r²SCAN + Landauer transport predicts that the N impurity in a Σ7 [-111](321) symmetric tilt boundary of BCC Mo (interstitial impurity, 5.38 impurity atoms per nm²) (remark: this method missed its lab check on pure metals' clean boundaries; the solute changed the boundary's structure; may not be converged) has a Δγ_GB (specific resistance change from the clean GB) of 0.317 fΩ m², a RA of 1.08 fΩ m², an average reflection probability R of 56.4 % and an area-normalised Landauer conductance, G/A of 0.5203 ×10¹⁵ S/m².

PBEsol + Landauer transport gives Ru solute at the Cu Σ5(210)[001] STGB (fcc) (Cu-site substitution, solute areal density 3.5 nm⁻²) (remark: the same calculation in r2SCAN missed its lab check on pure metals' clean boundaries; what a magnetic solute adds depends strongly on the functional; the functionals differ on the solute's moment; may not be converged; its magnetic state is unsure) a Δγ_GB (specific resistance change from the clean GB) of 0.397 fΩ m², a RA of 0.536 fΩ m², an average reflection probability R of 38.3 % and an area-normalised Landauer conductance, G/A of 0.7151 ×10¹⁵ S/m².

LAK + Landauer transport gives Ag at a (10-11)[1-210] STGB in hcp Ru (Ru-site substitution, solute areal density 1.52 nm⁻²) (remark: the same calculation in r2SCAN missed its lab check on pure metals' clean boundaries; may not be converged) a Δγ_GB (specific resistance change from the clean GB) of 0.139 fΩ m², a RA of 0.427 fΩ m², an average reflection probability R of 41.0 % and an area-normalised Landauer conductance, G/A of 0.9602 ×10¹⁵ S/m².

r²SCAN + Landauer transport gives Cu at the Σ3 (112)[1-10] symmetric tilt grain boundary in fcc Ir (substituting for Ir, 1.38 solute atoms per nm²) (remark: this method missed its lab check on pure metals' clean boundaries; may not be converged) a Δγ_GB (specific resistance change from the clean GB) of 0.087 fΩ m², a RA of 0.661 fΩ m², an average reflection probability R of 56.9 % and an area-normalised Landauer conductance, G/A of 0.8600 ×10¹⁵ S/m².

LAK + Landauer transport predicts that F_i at the Σ5 (210)[001] STGB in RuAl (CsCl type) (solute coverage of 2.51 nm⁻²) (remark: the same calculation in r2SCAN missed its lab check on pure metals' clean boundaries; the solute changed the boundary's structure; may not be converged) has a Δγ_GB (specific resistance change from the clean GB) of 0.23 fΩ m², a RA of 2.18 fΩ m², an average reflection probability R of 74.4 % and an area-normalised Landauer conductance, G/A of 0.3409 ×10¹⁵ S/m².

r²SCAN + Landauer transport predicts that C solute at the Rh Σ5(310)[001] STGB (fcc) (interstitial impurity, 4.38 impurity atoms per nm²) (remark: this method missed its lab check on pure metals' clean boundaries; the solute changed the boundary's structure; may not be converged) has a Δγ_GB (specific resistance change from the clean GB) of 0.091 fΩ m², a RA of 0.616 fΩ m², an average reflection probability R of 59.3 % and an area-normalised Landauer conductance, G/A of 0.9627 ×10¹⁵ S/m².

r²SCAN + Landauer transport gives carbon incorporated interstitially at the asymmetric Σ75 (3 -4 0)/(2 -11 10) interface between CsCl-type NiAl grains misoriented by 52.2° (number 14 of 108 candidate sites, most stable first, ranked by a machine-learned force field, solute areal density 0.81 nm⁻²) (remark: this method missed its lab check on pure metals' clean boundaries; may depend on the cell's size; may not be converged) a Δγ_GB (specific resistance change from the clean GB) of 0.043 fΩ m², a RA of 0.766 fΩ m², a mean probability of electron backscattering into the (3 -4 0) grain for incidence from that grain of 43.8 %, a mean probability of electron backscattering into the (2 -11 10) grain for incidence from that grain of 44.3 % and an area-normalised Landauer conductance, G/A of 0.5761 ×10¹⁵ S/m².